Computed values

[rev-vdW-DF2] (111) face of bare iridium, ordered monolayer of the amine C8H19N (R-NH2 → RNH2*, R = octyl), surface density 4.49 molecules per nm², 2 in each cell (remark: not checked against measurements; a thicker slab probably binds a little more strongly): reaction energy per molecule (from the uncoated surface and the gas, negative if favourable) = -1.63 eV, reaction energy per area (from the uncoated surface and the gas, negative if favourable) = -7.3 eV/nm²
[BEEF-vdW on rev-vdW-DF2 geometries] adsorbate-free GaN(10-10), ordered monolayer of the thiol C11H25NS (R-SH → RS* + H*, R = 11-aminoundecyl, H* on a surface anion), surface density 4.06 molecules per nm², 2 in each cell (remark: not checked against measurements): reaction energy per molecule (from the uncoated surface and the gas, negative if favourable) = -3.20 eV